Computed values

trigonal MgTa₃Fe₈ (space group #156); r2SCAN; ΔEf: 0.0 eV atom⁻¹
YGa6 (space group P4/nbm), (100) surface; r2SCAN; work function φ: 4.1 eV
Cu2ZnSiTe4 (space group I-4); HSE06+D3; calculated Eg (direct): 1.71 eV; density ρ: 5.94 g/cc; E_compound − E_competing phases: -10 meV atom⁻¹ [experimental value: Cu2ZnSiTe4 (stannite, I-42m): band gap = 1.47 eV (300 K, direct), density = 5.77 g/cm³ (300 K, X-ray)]
monoclinic Gd₂Si₂O₇ (space group #14); time-dependent r²SCAN; energy of the dominant peak in the electron energy-loss spectrum from time-dependent DFT: 34.6 eV
monoclinic OsSbS (space group #14); HSE06; calculated Eg (direct): 2.06 eV [experimental value: band gap = 1.2 eV (thermal gap, from data above 700 K, resistivity vs temperature)]
cubic ZrO2 (space group Fm-3m); r²SCAN+rVV10; density ρ: 6.25 g/cc; E_compound − E_competing phases: 46 meV atom⁻¹; crystal binding energy relative to isolated atoms: 7.65 eV atom⁻¹ [experimental value: density = 5.89 g/cm³ (cubic, single crystal, synthetic gem cubic zirconia); ZrO2 (P21/c): cohesive energy = 7.59 eV per atom (atomization enthalpy at 298 K, from measured heats, thermochemical cycle)]
cubic Ca₃Re₄Ge₄ (space group #217); PBEsol; density ρ: 8.42 g/cc; E_compound − E_competing phases: 316 meV atom⁻¹; N(EF): 0.64 per eV per atom
rhombohedral CaBi₂Te₄ (space group #166); r²SCAN+rVV10; r2SCAN-BTE κl ∥ a at 300 K: 2.76 W m⁻¹ K⁻¹; κL along b at 300 K (r2SCAN, phonon BTE): 2.76 W m⁻¹ K⁻¹; κph ∥ c (300 K, BTE, r2SCAN): 0.84 W m⁻¹ K⁻¹; cutoff MFP giving half of the total lattice thermal conductivity at 300 K by the BTE with the r2SCAN meta-GGA: 28.6 nm; κL (avg., isotopically pure, 300 K, r2SCAN-BTE): 2.14 W m⁻¹ K⁻¹; four-phonon scattering fraction for heat-carrying modes at 300 K from the Boltzmann transport equation with r2SCAN: 9.0 %
monoclinic NaMgBO₃(111) surface (space group #15); r²SCAN+rVV10; specific surface energy: 1.2 J m-2
orthorhombic Mg₇SiN₆ (space group #72); phonons at Γ and the response to a field (r²SCAN); static relative permittivity supplied to AMSET: 12.9; ħω_po: 75 meV
monoclinic Sc₄TeS₅ (space group #12); Boltzmann equation in r²SCAN; fraction of the phonon thermal conductivity carried by interband tunneling at 300 K (r2SCAN BTE): 4.69 %; average frequency-normalised phonon broadening at 300 K at the r2SCAN level: 1.8 %
Ge3SiTe4 (space group R3m); r²SCAN+rVV10; maximum directional lattice thermal conductivity at 300 K from the Boltzmann transport equation with r2SCAN: 4.00 W m⁻¹ K⁻¹